Calculated properties

- IGZO (#160), chromium at the zinc position, ordered model, charge +2, 2 unpaired electrons: GGA-PBEsol (remark: its small supercell probably lowers the symmetry) nearest-neighbor Cr–O distance (3 O atoms) 1.80 Å, Cr–O stretching force constant for the 3 nearest O neighbors 14.0 eV/Å², interatomic distance r(Cr–O) to the 4th closest O atom 1.89 Å, bond-stretching force constant k between Cr and its 4th closest O atom 6.0 eV/Å², interatomic distance r(Cr–O) to the 5th closest O atom 2.15 Å, bond-stretching force constant k between Cr and its 5th closest O atom -0.3 eV/Å²